Task: estimate the PET-OMat-S (machine-learned potential) result for InGa2AlSb4 (11-20) in R3m, rhombohedral (thickness t = 4.4 Å).
Answer: surface energy 0.36 J m-2

Q: What does LDA give for MnCo2 (0001) in P-3m1, trigonal (thickness t = 11.8 Å) (remark: doubtful)?
A: The work function Φ is 5.22 eV.

Task: estimate the r²SCAN result for a neutral Ca_Ir center in SrCaIr3O8 in R3m, rhombohedral (supercell of 26 atoms).
Answer: DOS within ~0.4 eV of EF 0.525 states/eV per atom

Task: estimate the PBEsol+D3(BJ) result for a nanosheet of 2H-SnS2 (1L).
Answer: ionisation energy 6.68 eV
Experiment gives SnS2 (P-3m1) an ionisation energy of 6.44 eV (single crystal, 300 K, slight surface contamination, possible band bending, XPS).

Q: What does EAM (force field) give for Co3Ag (100) in I4/mmm, tetragonal (thickness t = 5.5 Å)?
A: The surface energy is 1.60 J m-2.

Task: estimate the HSE06@PBE result for GaSb-I (110) (thickness t = 8.6 Å).
Answer: EA 3.72 eV
When it is measured, the electron affinity is 4.06 eV (single crystal, (110) face, photoelectric threshold minus gap).

Q: What does BLYP give for a neutral C-on-Si antisite (site 3 of 3) in SnSiC2 in P3m1 (36-atom cell, from the pure elements) (remark: doubtful: it includes the strain energy of another functional's geometry)?
A: The energy of formation is 3.91 eV.

Task: estimate the GGA-PBE result for PtZnGa8 (010) in C222, orthorhombic (thickness t = 17.3 Å).
Answer: DOS within ~0.2 eV of EF 0.359 states/eV per atom

Task: estimate the PET-MAD-S 1.6 (machine-learned potential) result for ScInGa2N4 in Imma, orthorhombic.
Answer: E_form -0.60 eV atom⁻¹

Q: What does GGA-PBE give for an In_Si center in β-SiC (1 out of 27) (remark: doubtful: it includes the strain energy of another functional's geometry)?
A: The substitutional energy is 4.37 eV.

Q: What does BLYP give for α-As2Te3 (100) (thickness t = 20.9 Å)?
A: The ionisation energy is 4.42 eV.

Task: estimate the PBE+D3(BJ) result for NbMo3S3Se2Te3 in Pm (remark: doubtful).
Answer: DOS within ~0.4 eV of EF 0.295 states/eV per atom